First-principles data

With r2SCAN+rVV10//rev-vdW-DF2, we obtain for Ru(C2H5)Cp(CO)2 adsorbed on Ru(0001) precovered with 1.3 (Cp) per nm² (in-plane cell area 1.59 nm²) (remark: the same calculation in rev-vdW-DF2 missed its lab check on clean surfaces) an adsorption energy, with more negative values meaning stronger binding of -3.23 eV and a ΔE_ads relative to the clean surface (positive = weaker adsorption) of 0.08 eV.
Calculations on F2 adsorbed on Si(100)-(2×1), with one Cl on each dimer atom (coverage 0.85 per nm², intact) with r2SCAN+rVV10 (remark: not checked against measurements; at best metastable, as a reacted form is lower in r2SCAN+rVV10) yield an Ead (negative values indicate attraction to the surface) of -0.13 eV.
With optB88-vdW//rev-vdW-DF2, we obtain for N2H4(ads) on Mo(110) precovered with cyclopentadienyl (Cp) groups at 1.7 per nm² (in-plane cell area 1.75 nm²) (remark: the same calculation in rev-vdW-DF2 missed its lab check on clean surfaces) an adsorption energy, with more negative values meaning stronger binding of -1.41 eV.
Calculations on HNMe2 adsorbed on diamond(100)-(2×1), with one H on each dimer atom (not dissociated, surface concentration 0.99E14 cm-2) with RPBE-D3//r2SCAN+rVV10 (remark: not checked against measurements) yield an Ead (negative values indicate attraction to the surface) of -0.30 eV.
Calculations on atomic H adsorbed on Si0.5Ge0.5(100)-(2×1), with one H on each dimer atom (0.82/nm² coverage) with rev-vdW-DF2//r2SCAN+rVV10 (remark: not checked against measurements; one random arrangement of the alloy; a bond of the surface opens) yield an Ead (negative values indicate attraction to the surface) of -1.59 eV and an adsorption energy referenced to half a gas-phase H2 molecule of 0.84 eV.
With r2SCAN+rVV10, we obtain for N* on clean MgO(100) (0.71/nm² coverage) (remark: not checked against measurements) an Ead (negative values indicate attraction to the surface) of -0.93 eV and an adsorption energy referenced to half a gas-phase N2 molecule of 3.86 eV.
With vdW-DF2, we obtain for tricarbonyl(1,3-cyclohexadiene)ruthenium adsorbed on TiN(111), with a full layer of O in the places of the next N, and H on one O in three (coverage 1.08 per nm², intact) (remark: not checked against measurements; an idealized termination) an Ead (negative values indicate attraction to the surface) of -0.72 eV.
Calculations on butanal adsorbed on hydroxylated α-Al2O3(0001), with 15.3 bridging OH per nm² (not dissociated, surface concentration 0.73E14 cm-2) with RPBE-D3//r2SCAN+rVV10 (remark: not checked against measurements) yield an Ead (negative values indicate attraction to the surface) of -0.70 eV.
Calculations on aniline adsorbed on fluorinated monoclinic ZrO2(-111), with 18.0 F per nm² (not dissociated, surface concentration 0.75E14 cm-2) with r2SCAN+rVV10 (remark: not checked against measurements; the surface is metastable, as it has a lower form; a bond of the surface opens) yield an Ead (negative values indicate attraction to the surface) of -1.40 eV.
Calculations on SiH3F adsorbed on the Co/Si-terminated CoSi(100) surface with optB88-vdW//rev-vdW-DF2 (remark: the same calculation in rev-vdW-DF2 missed its lab check; some starts fell apart, so it may be short-lived) yield an adsorption energy, with more negative values meaning stronger binding of -1.10 eV and an E_form (ref. HF(g), SiH4(g), H2(g)) of -2.26 eV.
With optB88-vdW//rev-vdW-DF2, we obtain for Ru(tmm)(CO)3 adsorbed on Al-terminated RuAl(100) precovered with 1.9 tmm per nm² (1.61 nm² cell, tmm: trimethylenemethane) (remark: the same calculation in rev-vdW-DF2 missed its lab check on clean surfaces) an adsorption energy, with more negative values meaning stronger binding of -1.72 eV and a ΔE_ads relative to the clean surface (positive = weaker adsorption) of -0.02 eV.
Calculations on (3-aminopropyl)triethoxysilane adsorbed on amorphous Si3N4 with 4.3 NH2 and 4.3 NH per nm² (not dissociated, surface concentration 0.43E14 cm-2) with rev-vdW-DF2//r2SCAN+rVV10 (remark: not checked against measurements; one small patch, and a learned potential made the glass; the surface is metastable, as it has a lower form; a bond of the surface opens) yield an Ead (negative values indicate attraction to the surface) of -1.11 eV.